Calculated properties

Q: What does PW6B95-D3(BJ) on a saddle from the learned potential OrbMol-v2 give for the gas-phase oxidative addition MoBr4 + CH3OH → MoH(CH3O)Br4 (remark: not checked against measurements; DFT didn't confirm this saddle)?
A: The triplet transition-state electronic energy versus separated reactants is 217.7 kJ/mol.

Task: estimate the PBE0-D3(BJ) on a saddle from the learned potential OrbMol-v2 result for the oxidative addition Pt(CH<sub>3</sub>)<sub>2</sub>(CO)(g) + Cl<sub>2</sub>(g) → Pt(CH<sub>3</sub>)<sub>2</sub>Cl<sub>2</sub>(CO)(g) (remark: not checked against measurements; DFT didn't confirm this saddle).
Answer: electronic energy of the singlet transition state relative to the separated reactants 10.3 kJ/mol

Q: What does r²SCAN-D4 on a saddle from the learned potential OrbMol-v2 give for WCl<sub>4</sub>I<sub>2</sub> + HI → WCl<sub>3</sub>I<sub>3</sub> + HCl (gas-phase protonolysis) (remark: not checked against measurements; DFT didn't confirm this saddle)?
A: The electronic energy of the singlet transition state relative to the separated reactants is 105.1 kJ/mol.

Task: estimate the PBE0-D3(BJ) on a saddle from the learned potential OrbMol-v2 result for the ligand-exchange channel of the gas-phase PtF<sub>6</sub> + SiH<sub>3</sub>N(CH<sub>3</sub>)<sub>2</sub> reaction leading to Pt(N(CH<sub>3</sub>)<sub>2</sub>)F<sub>5</sub> + SiH<sub>3</sub>F (remark: not checked against measurements; DFT didn't confirm this saddle; strong spin-orbit coupling is left out).
Answer: electronic energy of the step 1 of 2 transition state on the triplet surface relative to separated reactants -172.2 kJ/mol

Q: What does ωB97M-V on a saddle from the learned potential OrbMol-v2 give for Co(CH<sub>2</sub>CHCH<sub>2</sub>)(CO)<sub>3</sub> + HI → CoI(CO)<sub>3</sub> + CH<sub>3</sub>CHCH<sub>2</sub> (gas-phase protonolysis) (remark: not checked against measurements; DFT didn't confirm this saddle)?
A: The triplet transition-state electronic energy versus separated reactants is 82.2 kJ/mol.

Q: What does ωB97M-V on a saddle from the learned potential OrbMol-v2 give for the gas-phase addition CrO2Cl2 + N2H4 → CrO(NH2NH)(OH)Cl2 (remark: not checked against measurements; DFT didn't confirm this saddle)?
A: The electronic energy of the singlet transition state relative to the separated reactants is 40.8 kJ/mol.

Q: What does r²SCAN-D4 on a saddle from the learned potential OrbMol-v2 give for WOF<sub>4</sub> + HCOOH → W(HCOO)(OH)F<sub>4</sub> (addition, gas phase) (remark: not checked against measurements; DFT didn't confirm this saddle)?
A: The electronic energy of the singlet transition state relative to the separated reactants is -5.2 kJ/mol.

Q: What does ωB97M-V on a saddle from the learned potential OrbMol-v2 give for the homogeneous gas reaction in which RuCl4 oxidatively adds N2H4 to afford Ru(NH2)2Cl4 (remark: not checked against measurements; DFT didn't confirm this saddle; a ground state's spin is unsure)?
A: The electronic energy of the transition state for step 2 of 2 on the singlet pathway relative to the separated reactants is 133.6 kJ/mol.

Q: What does PW6B95-D3(BJ) on a saddle from the learned potential OrbMol-v2 give for the gas-phase reaction MoO2Br2 + Si(NH2)3 → MoOBr2 + Si(O)(NH2)3 (second reactant: a molecular model of a K centre, which is a threefold Si with an unpaired electron; surface modeled: silicon nitride) (remark: not checked against measurements; DFT didn't confirm this saddle)?
A: The transition-state electronic energy relative to the separated reactants (doublet path, step 2 of 2) is 63.8 kJ/mol.

Q: What does PW6B95-D3(BJ) on a saddle from the learned potential OrbMol-v2 give for the gas-phase ligand exchange HfI4 + Al(C2H5)3 → Hf(C2H5)I3 + Al(C2H5)2I (remark: not checked against measurements; DFT didn't confirm this saddle)?
A: The electronic energy of the transition state for step 2 of 2 on the singlet pathway relative to the separated reactants is -64.6 kJ/mol.

Task: estimate the PW6B95-D3(BJ) on a saddle from the learned potential OrbMol-v2 result for the gas-phase protolysis PtH2(CH3)Cp + H2 → PtH3Cp + CH4 (remark: not checked against measurements; DFT didn't confirm this saddle).
Answer: electronic energy of the singlet transition state relative to the separated reactants 324.7 kJ/mol

Task: estimate the r²SCAN-D4 on a saddle from the learned potential OrbMol-v2 result for the oxidative addition Pt(CH<sub>3</sub>)<sub>2</sub>(CO)<sub>2</sub>(g) + Cl<sub>2</sub>(g) → Pt(CH<sub>3</sub>)<sub>2</sub>Cl<sub>2</sub>(CO)<sub>2</sub>(g) (remark: not checked against measurements; DFT didn't confirm this saddle).
Answer: electronic energy of the singlet transition state relative to the separated reactants 71.8 kJ/mol